Fe4Al3Ge (iron aluminum germanide) [P4/mmm]; WC; density of states within about 0.2 eV of the Fermi level 0.984 states/eV per atom; spin polarisation near the Fermi level -51.00 %; largest spin moment on one atom 0.645 μB
Zr-V-Mo compound ZrVMo [P3m1]; r²SCAN; density of states within about 0.2 eV of the Fermi level 1.026 states/eV per atom; mean Fermi velocity 3.475 10⁵ m/s; Drude plasma energy (mean over directions) 5.047 eV; Drude plasma energy (in the basal plane) 4.428 eV; Drude plasma energy (along c) 6.098 eV; resistivity times mean free path, ρλ (mean over directions) 8.367 10⁻¹⁶ Ω m²
Y2CuAgC (yttrium copper silver carbide) [P4/mmm]; r²SCAN; density of states within about 0.2 eV of the Fermi level 0.691 states/eV per atom
Pb-Sn compound Pb7Sn3 [C2/m], using the In7Sn3 cell parameters; GGA-PBEsol (remark: doubtful); density of states within about 0.2 eV of the Fermi level 0.436 states/eV per atom
AgInSn [P42/mmc]; HISS; density of states within about 0.2 eV of the Fermi level 0.360 states/eV per atom
HfW2C3 (hafnium tungsten carbide) [P-3m1], using the HfNb2C3 cell parameters; HSE; density of states within about 0.2 eV of the Fermi level 0.419 states/eV per atom
HfWC (hafnium tungsten carbide) [P31m]; LDA; density of states within about 0.2 eV of the Fermi level 0.472 states/eV per atom
Ta-Nb-W-Cu compound Ta2NbWCu2 [Cmmm], using the Ta2NbWRu2 cell parameters; r²SCAN; density of states within about 0.2 eV of the Fermi level 0.600 states/eV per atom; Drude plasma energy (mean over directions) 3.816 eV; resistivity times mean free path, ρλ (mean over directions) 14.03 10⁻¹⁶ Ω m²
CsCdSb [P4/nmm], on the lattice of CsCdAs; r²SCAN+SOC; density of states within about 0.2 eV of the Fermi level 0.041 states/eV per atom
Ga2SeTe2 [R-3m], using the Sb2SeTe2 cell parameters; LDA (VWN); density of states within about 0.2 eV of the Fermi level 0.618 states/eV per atom
Ta-Rh compound Ta3Rh5 [Cmmm], (001) plane strained biaxially by -0.8%; LAK; density of states within about 0.2 eV of the Fermi level 0.649 states/eV per atom
LaCuSi2 (lanthanum copper silicide) [R-3m]; r²SCAN; density of states within about 0.2 eV of the Fermi level 0.284 states/eV per atom; mean Fermi velocity 5.275 10⁵ m/s; Drude plasma energy (mean over directions) 3.814 eV; Drude plasma energy (in the basal plane) 4.194 eV; Drude plasma energy (along c) 2.909 eV; resistivity times mean free path, ρλ (mean over directions) 22.27 10⁻¹⁶ Ω m²